| crystal | case | functional | remark | ε(+1/0) − E_VBM, a-Si₃N₄ [eV] |
|---|---|---|---|---|
| N vacancy near the SiO₂/Si₃N₄ interface | depth in a-Si₃N₄ = 0.7 Å, relative to interface 1 | HSE06 hybrid DFT | one site in one model; a metastable level; the defect moves or rebonds away from this site; this method missed its lab check | 3.44 |